Computed values

When the band of the Si-O stretch of O bonded to Hf and Si (mixed with the Hf-O stretch of O bonded to Hf and Si; one mode per cell) at the reacting site before the step Hf-O-H* + HfCl4 → Hf-O-HfCl3* + HCl (earlier: HfCl4 binds at O-H and loses Cl as HCl, then H2O replaces the grafted group's Cl with OH, releasing HCl (three times)) on α-cristobalite SiO2(101) with a single-silanol density of 4.9 nm⁻² (1.6 nm² cell) is calculated with r²SCAN+rVV10 (remark: not checked against measurements), the IR intensity per cell with the field normal to the surface is 440 km/mol.
When the band of the Si-P stretch of PH2 bonded to Si (mixed with the skeletal bend at Si bonded to C, P and two Si; skeletal bend at CH bonded to three Si; one mode per cell) at the reacting site after the step PH3(g) → PH2* + H* (at the two atoms of one dimer (bare Si and bare C)) on clean Si(001)-(2×1) surface (2.4 nm² cell) is calculated with rev-vdW-DF2 (remark: not checked against measurements; the product may have lower forms; less sure, as it couples to atoms that were held), the IR intensity per cell with the field normal to the surface is 4.4 km/mol.